Simulation summary

substrate-free HfO2 film with a thickness of 6 cation layers, cut parallel to the (001) plane of the polar Pca21 crystal, polar axis c, 1×2 cell, with 2 × (OH⁻ added on the positive face and H⁺ added on the negative face), doped with 1 La for Hf and 1 F for O per 52 Å² cell, dopants in the outermost cation layer at the polarization's negative face; r²SCAN+rVV10 (remark: not checked against measurements); solution energy (taking up hexagonal La2O3 and HF and giving off monoclinic HfO2 and H2O): -2.985 eV per La